crystal & symmetry & functional & crystal density [g cm⁻³] & decomposition energy (negative if stable) [meV/atom] & atomisation energy per atom [eV atom⁻¹] \\
\hline
CsRbO & R3m & r²SCAN & 4.11 & 19 & 2.49 \\